DFT results

## MgLi2 in Cmcm, neutral Li antisite on the Mg site (Li_Mg), periodic cell with 36 atoms
PBE+D3(BJ) results
density of states within about 0.4 eV of the Fermi energy: 0.489 states/eV per atom

## Pt2Zr2SiGe3 in Pm
DFT-PBE results
calculated density: 9.555 g/cm^3
nearest-neighbor distance averaged over all atoms: 2.581 Å
a-axis length: 5.604 Å
length of lattice vector b: 4.079 Å
c lattice constant: 6.225 Å
lattice angle β of the conventional cell: 91.23 °

## Cs2Ge2Cl3Br3 in Cm
DFT (LDA) results
atomic volume: 29.3 A^3/atom

## orthorhombic SnAg3, (100) surface plane, 4.8 Å slab
PET-MAD-S 1.6 (machine-learned potential) results
surface energy: 0.68 J m-2